Calculated properties

- Sn2Pb2Se2TeS (Cm), +1.6% uniaxial deformation along [010], cell otherwise fixed: hybrid DFT (HSE06) theoretical direct gap Eg,dir 0.653 eV, ΔE vs. the undeformed cell 1.843 meV atom⁻¹, uniaxial stress (tension positive) 1.231 GPa
- chalcopyrite CuAlS2 (I-42d), -3% biaxial strain in the (110) plane: PET-OMAD-S (machine-learned potential) ΔE vs. the undeformed cell 15.11 meV atom⁻¹, avg. in-plane stress (+ = tension) -4.481 GPa
- TaLaMg2O6 (C2/m): MACE-MPA-0 (machine-learned potential) (remark: without LO-TO splitting) highest phonon wavenumber at q = 0 (without LO–TO splitting) 767 1/cm
- Ag2SrSiSSe3 (P1): AM05 theoretical direct gap Eg,dir 0.836 eV
- Sn2ZrS3Se3 (P3m1): rVV10 average electron effective mass 0.46 m_e
- Li2SnO3 (Cmmm): DFT (r2SCAN) static dielectric constant ε0 10.7
- ZnCd4S2Te3 (R3m): Stillinger-Weber (force field) bulk modulus B 49 GPa
- ZrBa2Li2S5 (C2/m): DFT (LDA) (remark: doubtful: it includes the strain energy of another functional's geometry) E_form -1.88 eV atom⁻¹